Simulation summary

N-decorated O vacancy near the Al₂O₃ interface on the Ga-terminated GaAs(001) surface, 0.1 Å into the amorphous Al2O3 from interface 1, the upper cation-terminated (001) face of GaAs against Al2O3; HSE06 (remark: one site in one model; shallow levels aren't counted); stable charge with the Fermi level at the VBM of GaAs: 0.00 e; stable charge with the Fermi level at the CBM of GaAs: -1 e